Crystal  Space group  Method  Result  measured
In₆GaAs₇  R3m, no. 160  PET-MAD-S 1.6+D3(BJ) (machine-learned potential)  formation energy per atom -0.36 eV atom⁻¹  -
In₂O₃  R3̄, no. 148  HSE06@PBE  calculated smallest direct gap 2.652 eV  In2O3 (cubic, Ia-3): band gap = 2.8 eV (direct)